Q: What does HSE give for a vacancy of O in monoclinic HfO2 in P21/c (charge +1, spin 1/2, on the O site with 3 Hf at a mean 2.08 Å, about C1 symmetry, nucleus: Hf with 7 O at 2.04 to 2.25 Å, 3.39 Å from the atom with the most spin)?
A: The Voronoi spin population of the atom is 0.004 electrons and the atomic d spin population ρd (PAW sphere) is 0.004 electrons.

Task: estimate the PBEsol on HSE06 geometries result for the F-Au pair (F_i–Au_Si) in diamond cubic Si in Fd-3m (charge -1, spin 1/2, about Cs symmetry, nucleus: Au with 3 Si at 2.34 to 2.43 Å and 1 F at 2.47 Å, part of the defect, 2.43 Å from the atom with the most spin) (remark: a mean over unlike nuclei or directions; sensitive to the k-mesh).
Answer: Voronoi spin population of the atom 0.119 electrons

Task: estimate the HSE result for the N-C pair (N_i–C_i) in 4H-SiC (4H polytype, charge 0, spin 1/2, about C1 symmetry, nucleus: Si with 4 C at 1.84 to 1.89 Å, 2.75 Å from the atom with the most spin) (remark: this charge is never the stable one).
Answer: Voronoi spin population of the atom 0.038 electrons, site-projected net spin of s character (PAW sphere) 0.011 electrons, Np↑ − Np↓ in the atom's PAW sphere 0.019 electrons and atomic d spin population ρd (PAW sphere) 0.003 electrons

Q: What does DD-PBE0 on HSE06 geometries give for Ti on the Si site in β-Si3N4 (charge -1, spin 1/2, about Cs symmetry, nucleus: Si with 4 N at 1.73 to 1.74 Å, 4.58 Å from the atom with the most spin)?
A: The Voronoi spin population of the atom is 0.002 electrons.

Task: estimate the PBEsol on HSE06 geometries result for interstitial Pt in quartz (SiO2) in P3221 (charge -1, spin 1/2, about C1 symmetry, nucleus: Si with 4 O at 1.66 to 1.86 Å and 1 Pt at 2.20 Å, 2.2 Å from the atom with the most spin) (remark: this charge is never the stable one).
Answer: Voronoi spin population of the atom 0.045 electrons